First-principles data

| Crystal | Space group | System | Method | Result |
|---|---|---|---|---|
| Mg4GaSn | P4/mmm | - | HSE06 | density of states within about 0.4 eV of the Fermi energy 0.300 states/eV per atom |
| Mg3Rh2Cu | P4/mmm | (110) surface, 8.9 Å film | r²SCAN | surface energy 1.53 J m-2 |